Computed values

formula  symmetry  theory  empirical Vickers hardness estimate [GPa]  polycrystalline longitudinal sound velocity [km s⁻¹]  shear sound speed (polycrystalline) [km s⁻¹]  θ_D from elastic constants [K]
cubic ordered In0.25Al0.75As  P-43m, cubic  PET-OMAD-S (machine-learned potential)  4.807  4.976  2.732  313.9